Calculated properties

DFT (r2SCAN) run on BaGa2O4 [Ama2] finished: shear modulus = 35.7 GPa, Young's modulus = 93.6 GPa, Poisson ratio = 0.31, density = 5.12 g/cm³, hydrostatic bulk modulus = 80.9 GPa, universal anisotropy index = 0.23
DFT (r2SCAN) run on SrYCuSi3 [#69] finished: shear modulus = 62.0 GPa, Young's modulus = 149 GPa, Poisson ratio = 0.20, density = 4.39 g/cm³, hydrostatic bulk modulus = 81.3 GPa, universal anisotropy index = 0.22
DFT (r2SCAN) run on Ca5C2Se [Cm] finished: shear modulus = 13.8 GPa, Young's modulus = 35.6 GPa, Poisson ratio = 0.29, density = 2.16 g/cm³, hydrostatic bulk modulus = 28.0 GPa, universal anisotropy index = 0.81
DFT (r2SCAN) run on TiNi2Zn3 [Fd-3m] finished: shear modulus = 46.7 GPa, Young's modulus = 125 GPa, Poisson ratio = 0.34, density = 7.45 g/cm³, hydrostatic bulk modulus = 128 GPa, universal anisotropy index = 0.01
DFT (r2SCAN) run on Na17Ba14CaN6 [#2] finished: shear modulus = 3.9 GPa, Young's modulus = 10.1 GPa, Poisson ratio = 0.31, density = 2.58 g/cm³, hydrostatic bulk modulus = 8.7 GPa, universal anisotropy index = 0.74
DFT (r2SCAN) run on MgAg2Bi [P4/mmm] finished: shear modulus = 14.0 GPa, Young's modulus = 39.2 GPa, Poisson ratio = 0.40, density = 8.75 g/cm³, hydrostatic bulk modulus = 66.1 GPa, universal anisotropy index = 4.1
r2SCAN+rVV10 run on La3MgN [#221] finished: shear modulus = 36.7 GPa, Young's modulus = 91.3 GPa, Poisson ratio = 0.24, density = 5.49 g/cm³, hydrostatic bulk modulus = 59.6 GPa, universal anisotropy index = 0.02
DFT (r2SCAN) run on CaFe6As4 [#187] finished: shear modulus = 55.3 GPa, Young's modulus = 135 GPa, Poisson ratio = 0.22, density = 6.72 g/cm³, hydrostatic bulk modulus = 81.6 GPa, universal anisotropy index = 0.06
r2SCAN+rVV10 run on C14H16N2O8Zn [#2] finished: shear modulus = 13.6 GPa, Young's modulus = 35.4 GPa, Poisson ratio = 0.30, density = 1.92 g/cm³, hydrostatic bulk modulus = 17.8 GPa, universal anisotropy index = 8.1
DFT (r2SCAN) run on V4GeC2As [#187] finished: shear modulus = 106 GPa, Young's modulus = 270 GPa, Poisson ratio = 0.28, density = 6.62 g/cm³, hydrostatic bulk modulus = 203 GPa, universal anisotropy index = 0.79
DFT (r2SCAN) run on Co12P7 [P-6] finished: shear modulus = 91.9 GPa, Young's modulus = 241 GPa, Poisson ratio = 0.31, density = 7.64 g/cm³, hydrostatic bulk modulus = 214 GPa, universal anisotropy index = 0.01
DFT (r2SCAN) run on SrPtSn2 [#11] finished: shear modulus = 25.8 GPa, Young's modulus = 69.0 GPa, Poisson ratio = 0.33, density = 8.22 g/cm³, hydrostatic bulk modulus = 67.3 GPa, universal anisotropy index = 0.56
DFT (r2SCAN) run on ZrRhCu2 [I4/mmm] finished: shear modulus = 49.2 GPa, Young's modulus = 135 GPa, Poisson ratio = 0.37, density = 9.23 g/cm³, hydrostatic bulk modulus = 170 GPa, universal anisotropy index = 2.5
r2SCAN+rVV10 run on C2H9GeNO [#62] finished: shear modulus = 4.8 GPa, Young's modulus = 12.2 GPa, Poisson ratio = 0.26, density = 1.73 g/cm³, hydrostatic bulk modulus = 8.4 GPa, universal anisotropy index = 1.5
DFT (r2SCAN) run on Co5Pt4 [#139] finished: shear modulus = 89.3 GPa, Young's modulus = 237 GPa, Poisson ratio = 0.33, density = 15.2 g/cm³, hydrostatic bulk modulus = 227 GPa, universal anisotropy index = 1.8
DFT (r2SCAN) run on Mo2Pd3Pt [Pmm2] finished: shear modulus = 115 GPa, Young's modulus = 299 GPa, Poisson ratio = 0.30, density = 13.1 g/cm³, hydrostatic bulk modulus = 254 GPa, universal anisotropy index = 0.68
DFT (r2SCAN) run on Y2Al3Ge2 [#12] finished: shear modulus = 61.4 GPa, Young's modulus = 148 GPa, Poisson ratio = 0.21, density = 4.85 g/cm³, hydrostatic bulk modulus = 84.7 GPa, universal anisotropy index = 0.21
r2SCAN+U run on K2MnCl6 [#225] finished: shear modulus = 9.4 GPa, Young's modulus = 24.0 GPa, Poisson ratio = 0.27, density = 2.51 g/cm³, hydrostatic bulk modulus = 17.3 GPa, universal anisotropy index = 0.37 [observed: density 2.56 g/cm³ (K2PtCl6 type, powder, X-ray density)]
DFT (r2SCAN) run on HfZnGaAl [Pmmm] finished: shear modulus = 81.4 GPa, Young's modulus = 198 GPa, Poisson ratio = 0.22, density = 8.73 g/cm³, hydrostatic bulk modulus = 118 GPa, universal anisotropy index = 0.01
DFT (r2SCAN) run on La2Ni3ZnGa4 [#115] finished: shear modulus = 24.4 GPa, Young's modulus = 67.7 GPa, Poisson ratio = 0.39, density = 7.41 g/cm³, hydrostatic bulk modulus = 100 GPa, universal anisotropy index = 3.0
DFT (r2SCAN) run on TiPt2Au [Pmmn] finished: shear modulus = 74.4 GPa, Young's modulus = 201 GPa, Poisson ratio = 0.35, density = 16.9 g/cm³, hydrostatic bulk modulus = 223 GPa, universal anisotropy index = 0.52
DFT (r2SCAN) run on LaYC4 [C2/m] finished: shear modulus = 42.7 GPa, Young's modulus = 113 GPa, Poisson ratio = 0.32, density = 4.94 g/cm³, hydrostatic bulk modulus = 102 GPa, universal anisotropy index = 6.4
r2SCAN+rVV10 run on C16H11NO2 [P-1] finished: shear modulus = 7.7 GPa, Young's modulus = 20.3 GPa, Poisson ratio = 0.32, density = 1.48 g/cm³, hydrostatic bulk modulus = 12.5 GPa, universal anisotropy index = 19
r2SCAN+rVV10 run on CuGa2AsTe2 [#119] finished: shear modulus = 32.7 GPa, Young's modulus = 83.7 GPa, Poisson ratio = 0.28, density = 5.81 g/cm³, hydrostatic bulk modulus = 62.8 GPa, universal anisotropy index = 0.54